Computed values

* orthorhombic W2MoSi6 (Fmmm), neutral Si vacancy (V_Si) (next to 3 Mo, 5 Si and 2 W), supercell size: 27 atoms: DFT-PBEsol DOS near E_F (about ±0.4 eV) 0.344 states/eV per atom
* hexagonal Ta3SnS6 (P63/mcm), neutral Ta vacancy (V_Ta) (site 2 of 2), supercell size: 40 atoms: vdW-DF2 DOS near E_F (about ±0.4 eV) 0.351 states/eV per atom
* SnSiGe2 (I-42d), (110) surface, 8.3 Å film, hydrogen-capped: PET-OMAD-S (machine-learned potential) surface formation energy with respect to the bulk and H2 molecules 0.322 J m⁻²
* orthorhombic Cd2ZnS2Se (Imm2): PET-OMAD-S (machine-learned potential) E_f -0.66 eV/atom